With DFT (PBEsol), we obtain for Nb2VNi (Ama2) a bulk modulus B0 of 201 GPa. With MACE-MPA-0 (machine-learned potential), we obtain for Co5Cu (P-6m2) a bulk modulus B0 of 183 GPa. Calculations on La3CoAl3Si2 (P-62m) with DFT (PBEsol) yield a bulk modulus B0 of 83 GPa. With rVV10, we obtain for Nb2MoWSe8 (Pmm2) a bulk modulus B0 of 48 GPa.